DFT results

Compound & Space group & System & Method & Remark & Result \\
\hline
AlMe2Cl adsorbed on bare amorphous InGaZnO4 & - & coverage 0.86 per nm², reacted: split into AlCH3Cl (on O) and CH3 (on O), 1 Al-C bond opened & RPBE-D3//r2SCAN+rVV10 & not checked against measurements; one small patch, and a learned potential made the glass; counts from the monomer, though the vapour can be largely dimers; other products may be lower & adsorption energy of the reacted state relative to the gas-phase molecule (negative if exothermic) -3.46 eV \\
monoclinic HfO2 (P21/c) & - & polar-phase (111) in-plane lattice, ε∥ = +1%, this phase in its lowest-energy epitaxial orientation & PBEsol & not checked against measurements & mean static relative permittivity at constant strain 19.2; static κ normal to the film at fixed strain, with the long axis about 55° and the 2-fold axis about 55° off the film normal and the normal in the obtuse angle 20.5; one third of the trace of the optical dielectric tensor 5.14; smallest principal component of the clamped static dielectric tensor 16.2; intermediate principal static dielectric constant at constant strain 20.1; maximum principal value of the clamped static dielectric tensor (constant strain) 21.2 \\
amorphous mixed oxide of indium, gallium and zinc in the atomic proportions 10:1:1 & - & O atom (bonded to 3 In and 1 Zn; 2.46 Å from the defect) at an O vacancy holding two H (charge +2; as one H on metal and a hydroxyl; the missing O was bonded to 3 In; nearest metals In at 1.8 Å, In at 2.3 Å, In at 2.3 Å, In at 3.2 Å and In at 3.6 Å) & LAK on r2SCAN geometries & such values missed their lab check; a learned potential made the glass & oxygen-17 quadrupolar coupling C_Q 1.75 MHz \\
Cp adsorbed on Mo(111) & - & - & r2SCAN+rVV10//rev-vdW-DF2 & the same calculation in rev-vdW-DF2 missed its lab check & ΔEf [CH4(g)/H2(g) reference] 4.16 eV \\
amorphous SiO2 with 4.1 F per nm² & - & etch step (*O)2SiF2 + HF(g) + H2O(g) → (*O)SiF3 + *OH + H2O(g) (HF breaking the Si-O back bond, with H2O as the proton's relay), at the Si that starts bonded to F at 1.56, F at 1.58, O at 1.60 and O at 1.61 Å, whose 1.61 Å bond breaks, 1.45 nm² cell & transition-state theory on r2SCAN+rVV10 & this method missed its lab check on barriers; one patch of a glass that a learned potential made; one site of one small amorphous model; the products lie above the transition state; the surface is metastable, as it has a lower form & log10(k/s⁻¹) for barrier crossing from the adsorbed state at 25 °C 4.3; log10(k/s⁻¹) for barrier crossing from the adsorbed state at 250 °C 7.0; log10(k/s⁻¹) for barrier crossing from the adsorbed state at 600 °C 8.3 \\
amorphous mixed oxide of indium, gallium and zinc in the atomic proportions 2:2:1 & - & Ga atom (bonded to 5 O at 1.86 to 2.06 Å) (the highest in coupling of 3 such), quenched, defect-free, sample ID 5 & HSE06 on r2SCAN geometries & such values missed their lab check; a learned potential made the glass & ⁷¹Ga C_Q 3.2 MHz \\
carborundum & P6_3mc, No. 186 & 4H phase, sheared along [0001] on (11-20), remaining stresses zero & r2SCAN & - & bond distance r_Si–C (bond with the largest elongation, shear strain 0%) 1.885 angstrom; bond distance r_Si–C (bond with the largest elongation, shear strain 1.4%) 1.890 angstrom; bond distance r_Si–C (bond with the largest elongation, shear strain 3.5%) 1.897 angstrom; bond distance r_Si–C (bond with the largest elongation, shear strain 7%) 1.911 angstrom; bond distance r_Si–C (bond with the largest elongation, shear strain 10.5%) 1.928 angstrom; bond distance r_Si–C (bond with the largest elongation, shear strain 14%) 1.946 angstrom \\
the reaction Ru(chd)(CO)3* + O* → Ru(CO)3* + cyclo[CH(O)CH2CH2CHCHCH]* on Ru(10-15) & - & chd: 1,3-cyclohexadiene & harmonic transition-state theory on rev-vdW-DF2 & this method missed its lab check on barriers; the barrier may be far too high, as the path may not begin at the reactant's lowest pose; only an estimate, as no saddle converged & log10 k_fwd (s⁻¹ per site, unit coverages) at 200 °C -11.8; log10 k_fwd (s⁻¹ per site, unit coverages) at 300 °C -6.9; log10 k_fwd (s⁻¹ per site, unit coverages) at 400 °C -3.4; base-10 logarithm of the per-site reverse rate constant in s⁻¹ at 300 °C and unit coverages -11.2 \\
dissociative electron capture by gaseous ZrCl4(C2H4) to form the ZrCl4⁻ anion and neutral C2H4 & - & - & r2SCAN-D4//ωB97X-D3(BJ) & not checked against measurements & thermodynamic threshold energy at 0 K -1.32 eV \\
gaseous GaH & - & name: gallium monohydride & ωB97M-V without VV10//ωB97X-D3(BJ) & not checked against measurements & average static electronic dipole polarizability 6.00 Å3 \\
a-Si3N4 surface at coverages of 4.3 nm⁻² for NH2 and 4.3 nm⁻² for NH & - & N atom (bonded to 2 H and C, and to Si of the surface; donating an H bond to N) of intact adsorbed BuNH2, at a coverage of 0.86/nm² & r2SCAN on r2SCAN+rVV10 geometries & one small patch, and a learned potential made the glass; the surface is metastable, as it has a lower form; a bond of the surface opens & ground-state QTAIM charge of N -1.44 e; final-state Bader charge of N, including the core-hole charge -1.35 e; adsorbate's uptake of Bader electrons in response to core ionisation (overstates the charge transfer) 0.21 \\
CH2F2 bound to hydroxylated α-Al2O3(0001), areal density of bridging OH 15.3/nm² & - & molecularly adsorbed at 0.73 per nm² & r2SCAN+rVV10 & - & surface distortion energy 0.05 eV; E(adsorbate in adsorbed geometry) − E(relaxed free adsorbate) 0.01 eV; interaction term of the adsorption energy, with adsorbate and surface in their deformed geometries -0.44 eV; nonlocal vdW term of the adsorption energy -0.15 eV; change in zero-point vibrational energy on adsorption 0.03 eV; top harmonic vibrational wavenumber of the adsorbate 3141 cm⁻¹ \\
NO* → N* + O* on Si-terminated CoSi2(111) & - & - & harmonic transition-state theory on RPBE//rev-vdW-DF2 & the surface itself rearranges & base-10 logarithm of the per-site reverse rate constant in s⁻¹ at 300 °C and unit coverages -1.1 \\
gamma-indium(II) selenide & - & germanium dopant on a selenium site, at the 3a Wyckoff position with 3 In nearest neighbours, average distance 2.65 Å & r2SCAN+rVV10 with HSE06 band edges & a further charge may be stable; a charge may not be stable & lowest stable charge state -2 e \\
CN/RuSi(110), CsCl-type, Ru/Si-terminated surface & - & cell cross-section 0.97 nm^2 & rev-vdW-DF2 & the surface itself rearranges; lies above a mixture of thinner and denser layers in rev-vdW-DF2 & work function at an adsorbate density of 7.2 nm⁻² 7.17 eV; Bader net charge per adsorbed species (mean) at 7.2/nm² -0.74 e; work function at an adsorbate density of 9.3 nm⁻² 7.70 eV; Bader net charge per adsorbed species (mean) at 9.3/nm² -0.77 e; work function at an adsorbate density of 10.3 nm⁻² 8.47 eV; Bader net charge per adsorbed species (mean) at 10.3/nm² -0.72 e \\
five-coordinate site of ScF3(100) & - & reaction Sc(py)* + pyridine(g) → Sc(py)2* (py = pyridine) at a top Sc atom (originally bonded to 5 F), 1.62 nm^2 surface supercell & r2SCAN+rVV10 & not checked against measurements; a state may be metastable & reaction energy of ligand uptake -0.45 eV \\